DFT results

- CdCu4O5 (space group I-4m2): r2SCAN E_f -0.62 eV atom⁻¹